Within r2SCAN+SOC, a neutral scandium vacancy (V_{Sc}) (site 2 of 2) in Sc8GeAs5 in I-4, no. 82 (28-site supercell) is found to have a mean density of states in a window of roughly ±0.4 eV centred on EF of 0.748 states/eV per atom.
Within WC, a neutral barium self-interstitial (Ba_{i}) in Ba2CuGa7 in P4mm, no. 99 (30-site supercell) is found to have a mean density of states in a window of roughly ±0.4 eV centred on EF of 0.337 states/eV per atom.
Within HSE06+D3(BJ), an antimony substitutional on tellurium (Sb_{Te}) in HfVS2Te2 in P2/m, no. 10 (1 out of 8) (remark: doubtful: it includes the strain energy of another functional's geometry) is found to have an energy of substitution of 1.13 eV.
Within r²SCAN, a film, in (10-10) orientation, of La6GaSn2 (≈7-Å-thick layer, indices in the ordered crystal's lattice basis) is found to have a calculated energy band gap of 0.00 eV.
Cu substituting for Ag in AuAg2Sn in P4/mmm (1 in 16) was studied in SevenNet-0 (machine-learned potential), where its energy of substitution equals 0.25 eV.
Au4Ag2Cd2Sn in C2/m, no. 12 was studied in PET-OMat-S (machine-learned potential), where its bulk modulus equals 83 GPa.
A neutral hafnium vacancy (V_{Hf}) (site 1 of 4) in Hf4Zr3C2N5 in P1, no. 1 (42-site supercell) was studied in HSEsol, where its mean density of states in a window of roughly ±0.4 eV centred on EF equals 0.181 states/eV per atom.
CsRu2As2 in I4/mmm, no. 139 was studied in r²SCAN, where its lattice parameter along the a axis equals 4.064 Å and its cell parameter along the c axis equals 14.75 Å.